First-principles data

Q: What does HSE06 on r2SCAN geometries give for an O atom (neighbours Ga at 1.87 Å (which has 4 O), Ga at 1.91 Å (4 O), Ga at 2.01 Å (5 O), Zn at 2.37 Å (4 O); 2.94 Å from the defect) at an O vacancy (charge 0; the missing O was bonded to 1 Ga and 2 Zn; nearest metals Ga at 1.5 Å, Zn at 1.5 Å, Zn at 1.9 Å, Ga at 3.0 Å and Zn at 3.3 Å) in non-crystalline Ga-Zn oxide of metal composition Ga:Zn = 1:2 (remark: such values missed their lab check; a learned potential made the glass)?
A: The ¹⁷O quadrupole coupling constant (C_Q) is 2.63 MHz and the quadrupole asymmetry parameter η is 0.54.

Task: estimate the LAK on r2SCAN geometries result for an O atom (bonded to 1 In and 2 Ga; 2.96 Å from the defect) at an O vacancy (charge 0; the missing O was bonded to 1 In and 2 Ga; nearest metals Ga at 1.5 Å, In at 2.1 Å, Ga at 2.1 Å, In at 3.0 Å and In at 3.5 Å) in non-crystalline In-Ga oxide of metal composition In:Ga = 2:1 (remark: such values missed their lab check; a learned potential made the glass).
Answer: ¹⁷O quadrupole coupling constant (C_Q) 4.64 MHz

Task: estimate the HSE06 on r2SCAN geometries result for an O atom (bonded to 3 In and 1 Ga; to 4 In without the defect; 3.07 Å from the defect) at interstitial H (charge -1; as a hydroxyl; nearest metals In at 2.5 Å, In at 2.5 Å, In at 2.6 Å, In at 2.8 Å and In at 3.2 Å) in non-crystalline In-Ga oxide of metal composition In:Ga = 3:1 (remark: such values missed their lab check; a learned potential made the glass; metals trap two of the electrons, and in HSE06 such forms are almost never as stable as charge +1; includes a lasting rearrangement of the glass).
Answer: ¹⁷O quadrupole coupling constant (C_Q) -3.22 MHz

Task: estimate the r2SCAN with semicore states result for an O atom (bonded to 3 Ga at 1.85 to 1.93 Å) (the lower in coupling of 2 such) in non-crystalline In-Ga oxide of metal composition In:Ga = 1:5 (sample 3, generated by quenching, no defect introduced) (remark: such values missed their lab check; a learned potential made the glass).
Answer: ¹⁷O quadrupole coupling constant (C_Q) 6.23 MHz

Task: estimate the LAK on r2SCAN geometries result for an O atom (bonded to 3 Ga; 2.39 Å from the defect) at interstitial H (charge +1; as a hydroxyl; nearest metals Ga at 2.3 Å, Ga at 2.4 Å, Ga at 2.7 Å, Ga at 2.9 Å and Ga at 3.1 Å) in non-crystalline Ga-Zn oxide of metal composition Ga:Zn = 5:1 (remark: such values missed their lab check; a learned potential made the glass).
Answer: ¹⁷O quadrupole coupling constant (C_Q) 5.64 MHz

Q: What does r2SCAN give for an O atom (bonded to 1 In, 2 Ga and 1 Zn; 2.55 Å from the defect) at interstitial H (charge -1; as H on metal; nearest metals In at 2.0 Å, In at 2.0 Å, Ga at 2.6 Å, Zn at 3.2 Å and In at 3.3 Å) in a-In–Ga–Zn–O with cation ratio In:Ga:Zn = 2:3:1 (remark: such values missed their lab check; a learned potential made the glass; usually not the lowest form at this charge)?
A: The ¹⁷O quadrupole coupling constant (C_Q) is 3.45 MHz and the quadrupole asymmetry parameter η is 0.43.

Q: What does r2SCAN with semicore states give for an O atom (bonded to 1 In and 2 Ga at 1.81 to 2.08 Å) in amorphous In-Ga-Zn oxide (In:Ga:Zn = 1:4:1) (defect-free, quenched sample 5) (remark: such values missed their lab check; a learned potential made the glass)?
A: The ¹⁷O quadrupole coupling constant (C_Q) is 5.16 MHz.

Task: estimate the HSE06 on r2SCAN geometries result for an O atom (bonded to 2 Ga and 2 Zn; 2.43 Å from the defect) at an O vacancy (charge +2; the missing O was bonded to 4 Zn; nearest metals Zn at 2.3 Å, Zn at 2.5 Å, Zn at 2.7 Å, Zn at 2.7 Å and Ga at 3.3 Å) in non-crystalline Ga-Zn oxide of metal composition Ga:Zn = 1:1 (remark: such values missed their lab check; a learned potential made the glass).
Answer: ¹⁷O quadrupole coupling constant (C_Q) 3.03 MHz

Q: What does LAK on r2SCAN geometries give for an O atom (bonded to 3 In and 1 Ga; 2.95 Å from the defect) at an O vacancy with one H 3.4 Å away (charge -1; as H on metal; the missing O was bonded to 2 Ga and 2 Zn; the metals nearest to the vacant site are Zn at 1.3 Å, Zn at 1.6 Å, Ga at 2.3 Å, In at 2.8 Å and Ga at 3.2 Å) in InGaZnO₄ (amorphous, quench rate = 3 K/ps) (remark: such values missed their lab check; a learned potential made the glass; it may ionize in a larger cell; metals trap two of the electrons, and in HSE06 such forms are almost never as stable as charge +1)?
A: The ¹⁷O quadrupole coupling constant (C_Q) is -2.42 MHz.

Q: What does HSE06 on r2SCAN geometries give for an O atom (bonded to 2 Ga and 1 Zn; 1.87 Å from the defect) at interstitial H (charge -1; as a hydroxyl; nearest metals Ga at 2.4 Å, Zn at 2.5 Å, Zn at 2.6 Å, Zn at 2.6 Å and Ga at 2.7 Å) in non-crystalline Ga-Zn oxide of metal composition Ga:Zn = 2:1 (remark: such values missed their lab check; a learned potential made the glass; metals trap two of the electrons; includes a lasting rearrangement of the glass)?
A: The ¹⁷O quadrupole coupling constant (C_Q) is 5.31 MHz.

Task: estimate the LAK on r2SCAN geometries result for an O atom (bonded to 1 In and 3 Zn; 3.12 Å from the defect) at two interstitial H from a split H2 (charge 0; as one H on metal and a hydroxyl; the metals nearest to either H are Zn at 1.6 Å, Zn at 2.4 Å, Zn at 2.5 Å, In at 2.6 Å and In at 2.7 Å) in non-crystalline In-Zn oxide of metal composition In:Zn = 1:5 (remark: such values missed their lab check; a learned potential made the glass; includes a lasting rearrangement of the glass).
Answer: ¹⁷O quadrupole coupling constant (C_Q) 0.74 MHz

Task: estimate the LAK on r2SCAN geometries result for an O atom (bonded to 3 In; 2.85 Å from the defect) at an O vacancy holding one H (charge -1; as H on metal; the missing O was bonded to 3 In and 1 Ga; nearest metals Ga at 1.8 Å, In at 2.2 Å, In at 2.4 Å, In at 2.5 Å and Ga at 3.4 Å) in a-In–Ga–Zn–O with cation ratio In:Ga:Zn = 2:1:2 (remark: such values missed their lab check; a learned potential made the glass; it may ionize in a larger cell; metals trap two of the electrons, and in HSE06 such forms are almost never as stable as charge +1; the sign means little, as η is near 1).
Answer: ¹⁷O quadrupole coupling constant (C_Q) 1.87 MHz

Task: estimate the HSE06 on r2SCAN geometries result for an O atom (bonded to 2 In, 1 Ga and 1 Zn; 3.06 Å from the defect) at an O vacancy (charge 0; the missing O was bonded to 2 In and 1 Zn; nearest metals In at 2.0 Å, Zn at 2.3 Å, In at 2.6 Å, Zn at 2.6 Å and In at 3.0 Å) in a-In–Ga–Zn–O with cation ratio In:Ga:Zn = 2:1:3 (remark: such values missed their lab check; a learned potential made the glass; it may ionize in a larger cell).
Answer: ¹⁷O quadrupole coupling constant (C_Q) 2.42 MHz

Task: estimate the HSE06 on r2SCAN geometries result for an O atom (bonded to 1 In and 3 Zn; 3.40 Å from the defect) at an O vacancy holding two H (charge 0; as two H on metals; the missing O was bonded to 2 In and 1 Zn; nearest metals Zn at 1.8 Å, In at 1.9 Å, In at 2.4 Å, In at 3.1 Å and Zn at 3.6 Å) in non-crystalline In-Zn oxide of metal composition In:Zn = 1:2 (remark: such values missed their lab check; a learned potential made the glass).
Answer: ¹⁷O quadrupole coupling constant (C_Q) -3.80 MHz

Q: What does HSE06 on r2SCAN geometries give for an O atom (bonded to 1 In and 3 Zn; 3.32 Å from the defect) at an O vacancy (charge 0; the missing O was bonded to 4 Zn; nearest metals Zn at 1.6 Å, Zn at 1.6 Å, Zn at 1.7 Å, Zn at 2.1 Å and Ga at 3.5 Å) in amorphous In-Ga-Zn oxide (In:Ga:Zn = 5:1:6) (remark: such values missed their lab check; a learned potential made the glass)?
A: The ¹⁷O quadrupole coupling constant (C_Q) is 2.33 MHz.

Q: What does HSE06 on r2SCAN geometries give for an O atom (neighbours Ga at 1.86 Å (which has 4 O), Ga at 1.92 Å (3 O), Ga at 1.92 Å (5 O); 3.08 Å from the defect) at an O vacancy holding one H (charge -1; as H on metal; the missing O was bonded to 3 Ga; nearest metals Ga at 1.5 Å, Ga at 1.8 Å, Ga at 2.2 Å, Ga at 3.3 Å and Ga at 3.4 Å) in amorphous Ga₂O₃ (a-Ga₂O₃) (remark: such values missed their lab check; a learned potential made the glass; metals trap two of the electrons)?
A: The ¹⁷O quadrupole coupling constant (C_Q) is 5.24 MHz and the quadrupole asymmetry parameter η is 0.49.

Task: estimate the HSE06 on r2SCAN geometries result for an O atom (bonded to 2 In, 1 Ga and 1 Zn; 3.10 Å from the defect) at interstitial H (charge +1; as a hydroxyl; nearest metals Ga at 2.5 Å, In at 2.6 Å, In at 2.7 Å, In at 2.8 Å and In at 2.8 Å) in amorphous In-Ga-Zn oxide (In:Ga:Zn = 3:2:1) (remark: such values missed their lab check; a learned potential made the glass).
Answer: ¹⁷O quadrupole coupling constant (C_Q) 2.54 MHz

Task: estimate the r2SCAN result for an O atom (bonded to 3 In and 1 Zn; 3.41 Å from the defect) at interstitial H (charge -1; as a hydroxyl; nearest metals In at 2.4 Å, In at 2.6 Å, Zn at 2.7 Å, Zn at 2.7 Å and In at 2.8 Å) in amorphous In-Zn oxide (In:Zn = 2:1) (remark: such values missed their lab check; a learned potential made the glass; it may ionize in a larger cell; metals trap two of the electrons, and in HSE06 such forms are almost never as stable as charge +1).
Answer: ¹⁷O quadrupole coupling constant (C_Q) -1.52 MHz and quadrupole asymmetry parameter η 0.85

Task: estimate the r2SCAN result for an O atom (bonded to 3 Ga; 2.65 Å from the defect) at interstitial H (charge -1; as a hydroxyl; nearest metals Ga at 2.4 Å, In at 2.7 Å, In at 2.8 Å, Ga at 3.0 Å and Ga at 3.1 Å) in non-crystalline In-Ga oxide of metal composition In:Ga = 1:1 (remark: such values missed their lab check; a learned potential made the glass; it may ionize in a larger cell; metals trap two of the electrons, and in HSE06 such forms are almost never as stable as charge +1).
Answer: ¹⁷O quadrupole coupling constant (C_Q) 4.83 MHz and quadrupole asymmetry parameter η 0.48

Q: What does HSE06 on r2SCAN geometries give for an O atom (bonded to 3 In and 1 Zn; 2.61 Å from the defect) at an O vacancy (charge +2; the missing O was bonded to 4 In; nearest metals In at 2.6 Å, In at 2.7 Å, In at 2.7 Å, In at 2.8 Å and Zn at 3.4 Å) in non-crystalline In-Zn oxide of metal composition In:Zn = 1:1 (remark: such values missed their lab check; a learned potential made the glass; includes a lasting rearrangement of the glass)?
A: The ¹⁷O quadrupole coupling constant (C_Q) is -3.11 MHz.

Q: What does HSE06 on r2SCAN geometries give for an O atom (bonded to 1 In and 2 Ga; 3.49 Å from the defect) at an O vacancy (charge +2; the missing O was bonded to 1 In and 3 Ga; nearest metals Ga at 1.8 Å, Ga at 2.3 Å, In at 2.8 Å, Ga at 3.2 Å and Ga at 3.5 Å) in amorphous In-Ga oxide (In:Ga = 1:2) (remark: such values missed their lab check; a learned potential made the glass)?
A: The ¹⁷O quadrupole coupling constant (C_Q) is 4.38 MHz.

Q: What does r2SCAN with semicore states give for an O atom (bonded to 3 In and 1 Zn at 1.97 to 2.29 Å) in a-In–Ga–Zn–O with cation ratio In:Ga:Zn = 4:1:1 (sample 6, generated by quenching, no defect introduced) (remark: such values missed their lab check; a learned potential made the glass)?
A: The ¹⁷O quadrupole coupling constant (C_Q) is -2.46 MHz.

Q: What does LAK on r2SCAN geometries give for an O atom (bonded to 1 Ga and 3 Zn; 3.17 Å from the defect) at an O vacancy holding two H (charge +2; as one H on metal and a hydroxyl; the missing O was bonded to 4 Zn; nearest metals Zn at 1.8 Å, Zn at 2.1 Å, Zn at 2.7 Å, Zn at 2.9 Å and Ga at 3.5 Å) in a-In–Ga–Zn–O with cation ratio In:Ga:Zn = 1:3:6 (remark: such values missed their lab check; a learned potential made the glass)?
A: The ¹⁷O quadrupole coupling constant (C_Q) is -0.62 MHz.

Q: What does r2SCAN give for an O atom (bonded to 4 In; 3.32 Å from the defect) at interstitial H (charge +1; as a hydroxyl; nearest metals Zn at 2.5 Å, In at 2.6 Å, In at 2.7 Å, In at 2.9 Å and In at 3.1 Å) in amorphous In-Zn oxide (In:Zn = 5:1) (remark: such values missed their lab check; a learned potential made the glass)?
A: The ¹⁷O quadrupole coupling constant (C_Q) is -2.06 MHz and the quadrupole asymmetry parameter η is 0.76.